First-principles data

Task: estimate the DD-r2SCANH result for keatite (SiO2).
Answer: calculated bandgap 10.26 eV
In experiments on SiO2 (quartz, P3121), the band gap is 9.0 eV (approximate).

Q: What does HSE12s give for rhombohedral Sc4PtNi2Al (No. 166) (under biaxial strain of -1.5% in the (0001) plane)?
A: The calculated bandgap is 0.00 eV.

Task: estimate the PBEsol+SOC result for tetragonal Co3FeAl4 (No. 123).
Answer: calculated bandgap 0.00 eV

Task: estimate the r2SCAN result for cubic WSi (No. 198) (ε_[111] = +1.5%, uniaxial).
Answer: calculated bandgap 0.00 eV

Task: estimate the B3PW91 result for cubic ordered Mg1.75Cd0.25Si (No. 215).
Answer: calculated bandgap 0.40 eV

Task: estimate the HSE06 result for monoclinic FrAgCu2S2 (No. 12) (ordered, space group C2/m, 33% unlike pairs).
Answer: calculated bandgap 2.77 eV

Q: What does HISS give for CrMn3P4 (Pm)?
A: The calculated bandgap is 0.00 eV.

Task: estimate the HSE06 result for cubic MgNbFe2 (No. 225).
Answer: calculated bandgap 0.00 eV